Compound; Symmetry; Theory; Volume per atom [Å3/atom]
Mn₂VO₄; P4₁, no. 76; r2SCAN+U; 11.4
CaMg₅Te₂O₁₂; P1, no. 1; r2SCAN meta-GGA; 11.6
EuBi₂; Cmcm, no. 63; r2SCAN meta-GGA; 32.0
Rb2CuMnO4; I-4; DFT (PBE); 16.8